Crystal	Space group	Method	Result
Na$_3$ScF$_6$	Fm-3m, no. 225	PBEsol	calculated smallest direct gap 5.661 eV
Ge$_3$Si	R3m, no. 160	GFN1-xTB (tight binding)	volume 23.7 Å³/atom